When ScB3N4 (P-43m) (P-42m configuration) is calculated with B3PW91 (remark: doubtful: it includes the strain energy of another functional's geometry), the energy relative to the P-43m order is -0.001 meV/atom.